r²SCAN run on oxygen vacancy near the a-SiO₂/a-InGaZnO₄ interface (model 2), at a depth of 4.4 Å in amorphous SiO₂ from interface 2, 2-fold coordinated by Si (remark: one site in one model; one charge is only metastable; the same calculation in HSE06 missed its lab check) finished: (+2/+1) charge transition level above the VBM of amorphous InGaZnO₄ = 1.82 eV, (+1/0) charge transition level above the VBM of amorphous InGaZnO₄ = -0.14 eV
HISS run on an O vacancy with added N near the interface of amorphous Al2O3 on amorphous InGaZnO4, 1.5 Å into the amorphous InGaZnO4 from interface 1 (remark: one site in one model; a metastable level in HSE06; includes a wider rearrangement of the stack; the same calculation in HSE06 missed its lab check) finished: (0/-1) charge transition level above the VBM of amorphous InGaZnO₄ = 2.32 eV